| Crystal | Symmetry | Case | Method | Thermoelectric power (TEP) at 900 K with doping of 1e+18 per cubic centimetre [μV/K] | Thermoelectric power (TEP) at 900 K with doping of 1e+19 per cubic centimetre [μV/K] | Thermoelectric power (TEP) at 900 K with doping of 1e+20 per cubic centimetre [μV/K] | Thermoelectric power (TEP) at 900 K with doping of 1e+21 per cubic centimetre [μV/K] |
|---|---|---|---|---|---|---|---|
| triclinic Al<sub>3</sub>CuSe<sub>5</sub> | P1 | conduction-band electrons | HSE06 + SOC | -553 | -363 | -208 | -77 |
| monoclinic PdCuRbSe<sub>5</sub> | P2<sub>1</sub>/m | conduction-band electrons | HSE06 + SOC | -698 | -500 | -306 | -137 |